We ran HSE06 on r2SCAN geometries on the gallium oxide Ga$_2$O$_3$ (space group C2/m, #12) (monoclinic β-gallia structure, b < c < a, β = 104°, isotropic in-plane tensile strain in (001), stress-free along the normal) (remark: past the first instability in r2SCAN; on a coarse k-mesh that may miss the band edges) and found that its bandgap at the r2SCAN peak stress is 2.26 eV.
When HfCl$_4$ adsorbed at the bare (001) face of monoclinic ZrO$_2$ (non-dissociative adsorption, θ = 0.93 nm⁻²) is calculated with HSE06-D3//r2SCAN+rVV10 (remark: not checked against measurements; partly dissociated, with a bond stretched by over 18%; the surface is metastable, as it has a lower form; a bond of the surface opens), the ΔE$_{ads}$ (negative means binding) is -4.67 eV.
We ran scalar-relativistic r2SCAN on the iron–barium neutral-atom pair in isolation (lowest electronic state found, unrestricted calculation) and found that its mean-square total spin ⟨S²⟩ at a distance of 0.3 Å is 2.01, its mean-square total spin ⟨S²⟩ at a distance of 0.35 Å is 2.01, its mean-square total spin ⟨S²⟩ at a distance of 0.4 Å is 1.00, its mean-square total spin ⟨S²⟩ at a distance of 0.45 Å is 2.01, its mean-square total spin ⟨S²⟩ at a distance of 0.5 Å is 1.03 and its mean-square total spin ⟨S²⟩ at a distance of 0.6 Å is 2.01.
When an In atom (bonded to 6 O at 2.12 to 2.28 Å) in amorphous In-Ga-Zn oxide (In:Ga:Zn = 3:1:2) (defect-free, quenched sample 5) is calculated with LAK on r2SCAN geometries (remark: such values missed their lab check, which had only other elements; a learned potential made the glass), the ¹¹⁵In NMR quadrupolar coupling parameter C_Q is -104 MHz.
We ran ωB97M-V//ωB97X-D3(BJ) on gaseous Cu(OAc) (name: (acetato)copper) and found that its contribution of oxygen 2p atomic orbitals to the molecular orbital that loses an electron on vertical ionization is 54 %, its contribution of copper 3d atomic orbitals to the molecular orbital that loses an electron on vertical ionization is 42 % and its root-mean-square radius of the orbital emptied on vertical ionisation is 1.5 Å.
When the aqueous cleavage of the Y-O bond of YCl2(H2O)-OY(OH)2(H2O) (a cluster model of Y2O3) by F⁻ (3 further explicit waters, etchant at 1 mol/L, a path on which the metal first binds the new group) is calculated with ωB97M-V/SMD//B3LYP-D4 (remark: this method missed its lab check; the metal has fewer neighbors than in many solids, so may react far more easily than its film; the metal may hold too few waters; ωB97M-V's barriers on metals are below measured ones; forms with a further bridge, which can be much lower, were left out), the in vacuo electronic energy contribution to the free energy of activation at 25 °C is 78.7 kJ/mol, the implicit solvation term in ΔG‡ (25 °C) is -17.8 kJ/mol, the ZPE contribution to ΔG‡ at 25 °C is -6.9 kJ/mol, the thermal enthalpy term in the activation free energy at 25 °C is -1.3 kJ/mol and the entropic contribution (−TΔS‡) to the Gibbs free energy of activation at 25 °C is 0.7 kJ/mol.
When tetrakis(dimethylamido)hafnium adsorbed on a full inhibitor layer of methanesulfonic acid (bound by MeSO3H → CH3SO3* + ½ H2; 6.1 per nm²) on bare W(110) (1.48 nm² cell, gas at 10 Pa) is calculated with transition-state theory on rev-vdW-DF2//r2SCAN+rVV10 (remark: not checked against measurements; with estimated vibrations), the log10 of the equilibrium fractional coverage by the intact molecule at 250 °C, ignoring reactions is -9.8.
When the gas-phase reaction SbI3 + HF → SbFI2 + HI is calculated with transition-state theory on CCSD(T)//PBE0-D3(BJ) (remark: not checked against measurements; the barrier from the reactants' complex may be much higher), the log10(k′/s⁻¹), with k′ the pseudo-first-order rate constant at 100 Pa co-reactant and 200 °C is -5.8, the log10(k′/s⁻¹), with k′ the pseudo-first-order rate constant at 100 Pa co-reactant and 300 °C is -4.2 and the log10(k′/s⁻¹), with k′ the pseudo-first-order rate constant at 100 Pa co-reactant and 400 °C is -3.1.